Calculated properties

bare W(110), C atom (bonded to 2 H and 2 C; one of 2 alike) of intact adsorbed 3-hexyne, coverage 0.88 per nm² by r2SCAN ΔSCF on r2SCAN+rVV10 geometries (remark: its lab check passed, but had no case like this) => carbon 1s electron binding energy below the Fermi level after calibration against a single experimental peak 284.87 eV
amorphous SiO2 with a surface OH density of 4.1 nm⁻², C atom (in a molecule with no bond to the surface; bonded to 3 H and N; one of 2 alike) of intact adsorbed SiMe3(NMe2), adsorbate coverage of 0.69 per nm² by HSE06 ΔSCF on r2SCAN+rVV10 geometries (remark: its lab check passed, but had no case like this; one small patch, and a learned potential made the glass; the surface is metastable, as it has a lower form) => EB(C 1s) (adsorbate-free surface E_vac = 0, calibrated to one experimental line) 291.36 eV
gaseous diisopropyltellurium (Te(iPr)2), C atom (bonded to 3 H and C; one of 4 alike), in the isolated-molecule limit by HSE06 ΔSCF on r2SCAN+rVV10 geometries (remark: its lab check passed, but lacked some of these elements) => C 1s photoelectron peak position on a vacuum-referenced binding-energy scale calibrated with one experimental line 290.46 eV, C 1s chemical shift referenced to the carbon atom bonded to 4 H in the free CH4 molecule -0.38 eV
clean (001)-oriented C54 TiSi2 surface, C atom (in C12H29N3Ta; bonded to N and 3 C) of reacted Ta(NtBu)(NEt2)3 (split into C12H29N3Ta (on Si and Ti) and C4H10N (on Si and Ti)), adsorbate coverage of 0.64 per nm² by r2SCAN ΔSCF on r2SCAN+rVV10 geometries (remark: its lab check passed, but had no case like this; the thin slab distorts; the surface is metastable, as it has a lower form; other products may be lower) => carbon 1s electron binding energy below the Fermi level after calibration against a single experimental peak 286.27 eV
Ru(0001) surface with a 1/4 ML p(2×2) oxygen adlayer in hcp hollow sites, C atom (bonded to H and 2 C, and to Ru of the surface) of intact adsorbed Pt(MeCp)Me3, adsorbate coverage of 0.99 per nm² by r2SCAN ΔSCF on r2SCAN+rVV10 geometries (remark: its lab check passed, but had no case like this; partly dissociated, with a bond stretched by over 18%) => carbon 1s electron binding energy below the Fermi level after calibration against a single experimental peak 283.33 eV
bare Si(100) in the p(2×2) buckled-dimer reconstruction, C atom (in C3H9Si; bonded to 3 H and Si; one of 3 alike) of reacted SiMe3(NHSiMe3) (split into C3H9Si (on Si) and C3H10NSi (on Si)), adsorbate coverage of 0.85 per nm² by PBEsol ΔSCF on r2SCAN+rVV10 geometries (remark: its lab check passed, but had no case like this; other products may be lower) => EB(C 1s) (adsorbate-free surface E_vac = 0, calibrated to one experimental line) 289.13 eV
bare RuAl(110), C atom (in C4H10AlO; bonded to 3 H and C; one of 2 alike) of reacted AlMe2(OiPr) (split into C4H10AlO (on Al and Ru) and CH3 (on Ru)), coverage 1.00 per nm² by r2SCAN ΔSCF on r2SCAN+rVV10 geometries (remark: its lab check passed, but had no case like this; other products may be lower) => carbon 1s electron binding energy below the Fermi level after calibration against a single experimental peak 284.69 eV
clean Cu(111), C atom (in C6H15InN; bonded to 3 H and N; one of 2 alike) of reacted (3-dimethylaminopropyl)dimethylindium (split into C6H15InN (on Cu) and CH3 (on Cu)), adsorbate coverage of 1.14 per nm² by r2SCAN ΔSCF on r2SCAN+rVV10 geometries (remark: its lab check passed, but had no case like this; other products may be lower) => carbon 1s electron binding energy below the Fermi level after calibration against a single experimental peak 285.69 eV